Compound, Space group, Theory, Remark, Excess enthalpy over a mechanical mixture of P-43m NaCu3TiSe4 and P-43m NaLi3TiSe4 [meV per atom]
NaLi2CuTiSe4, P-42m, LDA, doubtful: it includes the strain energy of another functional's geometry, -11.98
NaLiCu2TiSe4, "P-42m, No. 111", HSE06, doubtful: it includes the strain energy of another functional's geometry, -6.058